Formula; Symmetry; Case; Method; Defect formation energy (no ionic relaxation) [eV]; Δμ_tot [μB]
Zr₅Sn₃P; P6₃/mcm; neutral missing P atom, μ_P at the P-rich limit; DFT-r2SCAN; 2.60; 0.0